Computed values

We ran r2SCAN+U on NiPtGeO5 [P1] and found that its magnetization M is 0.00 μB/atom.